PET-OMat-S (machine-learned potential) gives Sc2VZnN (P4/mmm, No. 123) a frequency of the lowest Γ-point optical mode (negative values denote imaginary frequencies) of 113.6 cm^-1.

PBEsol predicts that YSc2Ga2N5 (R-3m, No. 166) has a frequency of the lowest Γ-point optical mode (negative values denote imaginary frequencies) of 76.58 cm^-1, a direction-averaged optical dielectric constant of 9.463, a phonon thermal conductivity κ_ph in the plane normal to c at 300 K of 6.244 W m-1 K-1 and a direction-averaged n(0) of 3.076.

PET-OMAD-S (machine-learned potential) gives ScN (P-6m2, No. 187) a frequency of the lowest Γ-point optical mode (negative values denote imaginary frequencies) of 108.0 cm^-1.

r2SCAN predicts that GaAl2NP2 (P3m1, No. 156) (-0.5% (0001) biaxial strain) has a frequency of the lowest Γ-point optical mode (negative values denote imaginary frequencies) of 84.63 cm^-1.

HSE06 predicts that CaZnOSe (P63mc, No. 186) (fixed CaZnOS cell) has a frequency of the lowest Γ-point optical mode (negative values denote imaginary frequencies) of 64.85 cm^-1.

CHGNet 0.3.0 (machine-learned potential) gives CaAlGa3O7 (P1, No. 1) a frequency of the lowest Γ-point optical mode (negative values denote imaginary frequencies) of 76.98 cm^-1.

PBEsol predicts that Sr2AuP (Fm-3m, No. 225) has a frequency of the lowest Γ-point optical mode (negative values denote imaginary frequencies) of 74.01 cm^-1 and an optical birefringence (extraordinary minus ordinary) of 0.000.

HSE06 gives Pd5Al (C2/m, No. 12) a frequency of the lowest Γ-point optical mode (negative values denote imaginary frequencies) of 70.25 cm^-1.